DFT results

At the HSE06 (relaxed in HSE06) level, O vacancy in low-density a-InGaZnO4 (density 4.75 g/cm³) (168-atom sample no. 5) (remark: a learned potential made the glass; not checked against measurements; the RPA puts such levels lower in energy) shows an energy separation EC − ET for the +2/0 transition between the lowest-energy sites of the two charge states of 0.25 eV.